{"compound": "CdIn₄SSb₄", "space_group": "R3m", "method": "r²SCAN+rVV10", "mean Bader basin volume (Cd) [Å³]": 25.1, "mean Bader basin volume (In) [Å³]": 26.6, "mean Bader basin volume (Sb) [Å³]": 40.9, "mean Bader basin volume (S) [Å³]": 33.5}